First-principles data

Ti at the [11̄0]-tilt Σ3 (111) symmetric grain boundary in bcc Mo, with 1.45 solute atoms per square nanometre
functional: r2SCAN meta-GGA
remark: this method missed its lab check; the solute's site lies off the boundary plane
lowest segregation energy E_seg,min with respect to the most stable solute site in bulk Mo (negative if bound): 0.12 eV